First-principles data

crystal & symmetry & system & functional & remark & result \\
\hline
freestanding anatase-phase (I41/amd) TiO2 nanosheet with (101) faces and 6 cation layers & - & 2×1 cell, bare, doped with 2 Sc for Ti and 1 O vacancy per 39 Å² cell, dopants in the second cation layer & one-shot HSE06 on r2SCAN+rVV10 orbitals and geometries & not checked against measurements; one-shot gaps come out too wide in this compound; the k-mesh can miss a band edge & electron affinity of the surface near the dopants 3.64 eV; electron affinity of the far surface 4.18 eV; theoretical energy gap (counting any surface states) 4.20 eV \\
HfZrO4 & Pc & W on Hf's site next to interstitial O, polar orthorhombic phase, Hf and Zr in alternate (001) planes, charge +1, spin 1/2, about C1 symmetry, nucleus: W with 7 O at 1.91 to 2.10 Å, part of the defect, 1.95 Å from the atom with the most spin & HSE & transition-metal guests' couplings missed their lab check; this charge is never the stable one; the isotropic part lacks core polarization; in a test radical the isotropic part was over 25% off the all-electron value & anisotropic ¹⁸³W hyperfine coupling constant b (A∥ = a + 2b) 1.06 MHz \\